Simulation summary

Q: What does PBEsol give for Al12NbTaTi2 (Pmmm)?
A: The formation enthalpy is -0.39 eV per atom.